Computed values

Formula	Space group	System	Functional	Remark	Formation energy per atom [eV atom⁻¹]
Pb$_4$SnCGe$_4$	I$\bar{4}$m2, No. 119	-	HSE06 hybrid DFT	doubtful: it includes the strain energy of another functional's geometry	0.6
Al$_2$Cr$_3$MoC$_2$	P3m1, No. 156	-	r2SCAN meta-GGA	-	-0.1
vanadium diselenide (VSe$_2$)	P6$_3$mc, No. 186	-	HSE06+D3(BJ)	doubtful: it includes the strain energy of another functional's geometry	-0.8
FeRuZrSi	F$\bar{4}$3m, No. 216	-	r2SCAN meta-GGA	-	-0.5
InAg$_2$RhLa$_4$	R$\bar{3}$m, No. 166	-	DFT (PBEsol)	-	-0.4
Al$_4$AgIrSc$_2$	Amm2, No. 38	-	r2SCAN meta-GGA	-	-0.7
TiPt2Al	P4/mmm	-	DFT-LDA	doubtful: it includes the strain energy of another functional's geometry	-1.0
Ni$_3$PtS$_6$	R$\bar{3}$, No. 148	R$\bar{3}$ ordering, 50% unlike pairs	r²SCAN+rVV10	-	-0.4